At the r2SCAN+rVV10 level, the reaction Si2H6(g) → SiH3* + SiH3* (dissociative adsorption; the two halves go to the two atoms of one dimer) at whichever two nearby dimer atoms give the lowest path (bare Ge and bare Ge) on clean Si(001)-(2×1) with the top three layers replaced by Ge (slab model with a 2.36 nm² lateral cell) shows a smaller of the two new silicon–germanium bond lengths in the product structure of 2.37 Å and a longer of the two new Si-Ge bond distances in the product of 2.38 Å.